Calculated properties

| Compound | Symmetry | Case | Theory | Remark | Result |
|---|---|---|---|---|---|
| divanadium pentoxide | Cmcm | O-site vacancy (v_O), site 8f at 0 0.25 0.57, in equilibrium with the phases into which the crystal would decompose | r2SCAN+rVV10 with HSE06 band edges | further charges may be stable; From another starting structure this defect rearranged the whole cell, so a lower form exists, its energies are upper limits, and its levels may be wrong | formation energy (charge +2, Fermi level at VBM) -1.81 eV; formation energy (charge +1, Fermi level at VBM) 0.96 eV; formation energy (charge 0, Fermi level at VBM) 4.16 eV |
| B-diniobium pentoxide | C2/c | Cl at the O position (Cl_O), site 8f at 0.11 0.45 0.97 | r2SCAN with HSE06 band edges | further charges may be stable | number of unpaired electrons per defect of charge +1 0.00; number of unpaired electrons per defect of charge 0 1 |
| La3AuSiS7 | P63 | (10-10) surface, ending in S over S and La, from the bulk band edges | DFT-r2SCAN | - | E_vac − E_VBM 5.64 eV |
| BaHf₂O₅ | C2/m | Cl at the O position (Cl_O), site 4i at 0.3 0 0.62 | r2SCAN with HSE06 band edges | further charges may be stable | number of unpaired electrons per defect of charge +1 0.00; number of unpaired electrons per defect of charge 0 1 |
| Cu₂GeS₂Se₂Zn | Pmn2₁ | Al at the Ge position (Al_Ge), in the growth that favours it most | r2SCAN with HSE06 band edges | - | formation energy (charge 0, Fermi level at VBM) 1.03 eV; formation energy (charge -1, Fermi level at VBM) 1.09 eV |
| CsF₇Rb₂Si (100) | P4/mbm | Rb-terminated, with F beneath | DFT-r2SCAN | - | outward displacement of the outermost Rb atoms relative to the slab centre -0.21 Å |
| CaV₀.₃₇₅Sn₀.₆₂₅O₃ | Pnma | random substitutional alloy | r2SCAN+U | - | enthalpy of formation -2.70 eV atom⁻¹ |
| half-Heusler ScNiSb | F-43m | (111) surface, ending in Sb over Ni | DFT-r2SCAN | - | work function φ 4.97 eV |
| HfO₄Sn | Cmmm | O-site vacancy (V_O), site 4i at 0 0.31 0 | DFT-HSE06 | further charges may be stable | transition level ε(2+/0) measured from the VBM 2.59 eV; transition level ε(2+/0) measured down from the CBM 1.53 eV; transition level ε(0/-) measured from the VBM 4.10 eV; transition level ε(0/-) measured down from the CBM 0.01 eV |
| Pd₃V₂ (103) | I4/mmm | terminated by a half layer of Pd, with V, Pd and Pd beneath | DFT-r2SCAN | - | outward displacement of the outermost Pd atoms relative to the slab centre -0.10 Å |
| ScWN3 | R3c | N vacancy, in equilibrium with the phases into which the crystal would decompose | r2SCAN with HSE06 band edges | further charges may be stable | formation energy (charge +3, Fermi level at VBM) -3.87 eV; formation energy (charge +1, Fermi level at VBM) 0.79 eV |
| W₀.₇₅Mo₀.₂₅B | I4₁/amd | random substitutional alloy | DFT-r2SCAN | - | average volume per atom 10.3 Å^3/atom |
| Sr2Zn2O2SeS | P3m1 | Zn vacancy, site 1c at 2/3 1/3 0.26 | DFT-HSE06 | further charges may be stable | transition level ε(2+/0) measured from the VBM 0.62 eV; transition level ε(2+/0) measured down from the CBM 2.48 eV; transition level ε(0/2-) measured from the VBM 1.24 eV; transition level ε(0/2-) measured down from the CBM 1.86 eV |
| Ba₃O₆Sc₂ (103) | I4/mmm | Ba-terminated, with 2 O beneath, from the bulk band edges | DFT-HSE06 | - | E_vac − E_VBM 3.81 eV |
| Ga₅Pd (101) | I4/mcm | Ga-terminated, with Pd beneath | DFT-r2SCAN | - | work function φ 4.27 eV |
| bixbyite diindium trioxide | - | interstitial N atom (Nᵢ) | r2SCAN with HSE06 band edges | further charges may be stable | Franck-Condon shift dFC for capture of an electron by a center of charge +3 1.07 eV; average phonon energy ⟨ħω⟩ for electron trapping at a defect of charge +3 79 meV; Huang–Rhys factor S (lower bound, electron capture, q = +3) 13.5; classical CC-diagram barrier to nonradiative electron trapping by a defect of charge +3 0.06 eV |
| Nb2PdS6 | C2/m | dilute Mn solute | r2SCAN+rVV10 | it replaces Pd | ΔH_soln (at solute saturation) 0.56 eV; volume change -0.5 Å³ per solute atom; magnetic moment m of the solute 3.4 μ_B |
| BaO₃Zn₂ | Immm | N at the O position (N_O), site 4j at 0.5 0 0.21 | DFT-HSE06 | - | transition level ε(3+/2+) measured from the VBM 0.54 eV; transition level ε(3+/2+) measured down from the CBM 2.61 eV; transition level ε(2+/0) measured from the VBM 0.82 eV; transition level ε(2+/0) measured down from the CBM 2.33 eV; transition level ε(0/-) measured from the VBM 1.12 eV; transition level ε(0/-) measured down from the CBM 2.03 eV |
| AgGeInTe₄ | I-4 | Ge-site vacancy (V_Ge) | DFT-HSE06 | further charges may be stable | transition level ε(2+/0) measured from the VBM 0.54 eV; transition level ε(2+/0) measured down from the CBM 0.81 eV; transition level ε(0/-) measured from the VBM 0.85 eV; transition level ε(0/-) measured down from the CBM 0.50 eV; transition level ε(-/2-) measured from the VBM 0.94 eV; transition level ε(-/2-) measured down from the CBM 0.40 eV |
| CuMg₅O₆ | C2/m | - | DFT-r2SCAN | - | enthalpy of formation -2.56 eV atom⁻¹ |
| PdSnU (10-10) | P6₃/mmc | PdSn-terminated, with 2 U beneath | DFT-r2SCAN | - | work function φ 4.62 eV |
| Na2RuO3 | C2/c | (010) surface, ending in half a plane of Na2Ru2 over 2 O | DFT-r2SCAN | - | local moment on the ruthenium atoms nearest the surface 0.50 μ_B |
| BaZn2(AsO4)2 | P21/c | interstitial H, in the growth that favours it most | r2SCAN with HSE06 band edges | - | formation energy (charge +1, Fermi level at VBM) -2.21 eV; formation energy (charge 0, Fermi level at VBM) 1.89 eV; formation energy (charge -1, Fermi level at VBM) 5.25 eV |
| Ta0.222Nb0.778Ge2 | P6222 | random alloy | DFT-r2SCAN | - | mean nearest-neighbor Ta–Ge bond distance 2.80 Å; mean nearest-neighbor Nb–Ge bond distance 2.80 Å |